[GGA-PBEsol] TiSi2 (Cmcm), interstitial H (remark: not checked against measurements): formation energy relative to the most stable H site in the extreme Si-rich limit, where a native defect has zero formation energy = 0.44 eV